optB88-vdW predicts that SrPbZr2O6 (strontium lead zirconium oxide) [#123] has a calculated band gap of 2.99 eV.

PBE0@PBE predicts that Mg1 O6 Si2 Zn1 [#8] (+1.5% biaxial strain in (100), no Poisson relaxation) has a calculated band gap of 6.23 eV.

GLLB-SC gives Pb2ZrTiO6 [I4mm] a calculated band gap of 3.98 eV.

vdW-DF-cx predicts that Br2 Mn1 O2 Sn1 [#25] has a calculated band gap of 0.00 eV.

DFT-PBEsol gives wurtzite magnesium telluride [#186] (+2% biaxial strain parallel to (0001)) a calculated band gap of 2.20 eV. Measurements on unstrained MgTe (β, wurtzite, P63mc) find a band gap of 3.49 eV (direct).

DFT-PBEsol predicts that zincblende aluminum arsenide [#216] (+1.5% biaxial strain parallel to (001)) has a calculated band gap of 1.24 eV. Experimentally, unstrained AlAs (F-43m) has a band gap of 2.16 eV (approximate).

PBE+D3(BJ) gives Ge1 O8 Si3 [#5] a calculated band gap of 4.42 eV.

HSE06@PBE gives Cd3ZnS4 (cadmium zinc sulfide) [#8] a calculated band gap of 2.29 eV.